crystal; system; method; remark; activation barrier (from the adsorbed state) [eV]; transition-state energy (relative to the separated reactants) [eV]
(NH2 + H)/Si(100)-(2×1) (1 NH2 and 1 H per dimer, all NH2 on the same side of the row); reaction NH2* + BuSH → SBu* + NH3 (BuSH = butanethiol), surface cell area 1.18 nm²; HSE06-D3(BJ)//r2SCAN+rVV10; r2SCAN+rVV10 missed its lab check on barriers; 0.47; -0.15